Calculated properties

plasma-free ALD of W onto W(110) from (η5-C5H5)2WH2 and O3, dosed in that order, doses: 10 Pa for 2 s then 100 Pa for 10 s, with 5 s purges
functional: a mean-field microkinetic model on r²SCAN+rVV10//rev-vdW-DF2 (worse than guessing on published processes)
remark: this model missed its lab check; the growth of metal is probably false, as such processes give oxides; the precursor already loosens a ligand as it lands; the model has no sink for the precursor's carbon, so any that stays limits growth; saturation is unsure, as dense layers rebuild the surface; no growth of W, with solid W17O47 favoured; that may be false, as this functional puts deposition too far uphill
net W growth per cycle at 300 °C: 0.00 atoms/nm²